formula; space group; system; experiment; method; remark; result
B5 In1 N4 P2; #156; on the lattice of GaB5N4P2; -; PBE+D3(BJ); -; "mean distance to the nearest neighbour 1.800 Å; mean distance from the In site to its 3 nearest neighbours 2.861 Å"
InBAsSb; Pmm2; -0.5% biaxial strain in the (001) plane; -; PBE+D3; -; "density of states within about 0.2 eV of the Fermi level 0.433 states/eV per atom; mean Fermi velocity 6.488 10⁵ m/s"
Te1 Zn1; -; +1% biaxial strain in the (001) plane, other dimensions held; unstrained Te1 Zn1 (F-43m): band gap = 2.3 eV (bulk); DFT-PBEsol; -; calculated band gap 1.16 eV
Hf2 O8 Ti1 V1; #3; -; -; DFT-PBEsol; doubtful: the average over energy may be far from the value at the Fermi level itself, and can even change the other way; "density of states within about 0.4 eV of the Fermi level 0.276 states/eV per atom; spin polarisation near the Fermi level 97.19 %"
Hf1 O8 Sn2 Ti1; #12; -; -; DFT-PBEsol; -; mean distance from the Sn site to its 6 nearest neighbours 2.069 Å
Co; #225; +1.5% uniaxial strain along [111], other dimensions held; -; SevenNet-l3i5 (machine-learned potential); -; "energy relative to the unstrained cell 2.028 meV/atom; uniaxial stress, positive in tension 4.056 GPa"
Mn4 Ni3 Pd1; #229; -; -; DFT (LDA); -; volume 11.7 Å³ per atom
Cd1 Ge1 Pb1 S4; #82; -; -; DFT-PBE; -; calculated smallest direct gap 2.333 eV
Cu1 Li3 O12 V4; #5; -; -; PBE+U; -; largest spin moment on one atom 0.000 μB
Ga1 N2 Sc1; #123; -; -; DFT-PBE; -; formation energy -0.89 eV per atom
Cd1 O2 Sn1; #99; -; -; r2SCAN+rVV10; -; calculated smallest direct gap 1.206 eV
Cd2 Se1 Te1; #156; -; -; DFT-r2SCAN; -; lowest optical phonon at the zone centre (negative if imaginary) 30.47 cm⁻¹
Hf3 O8 Zr1; #2; P-1 order with 41% unlike pairs; -; MACE-MPA-0 (machine-learned potential); -; energy relative to the P1 order with 50% unlike pairs 0.370 meV/atom
BaHfN2; R3m; +2.4% biaxial strain in the (0001) plane, other dimensions held; -; PET-MAD-S 1.6+D3(BJ) (machine-learned potential); -; "energy relative to the unstrained cell 14.26 meV/atom; mean in-plane stress, positive in tension 4.696 GPa"
BaPbHf2O6; P4/mmm; -; -; HSE06@PBE; -; calculated band gap 4.85 eV
Cd4 S3 Se1; #8; -3% biaxial strain in the (001) plane; -; HSE06@PBE; -; calculated smallest direct gap 1.670 eV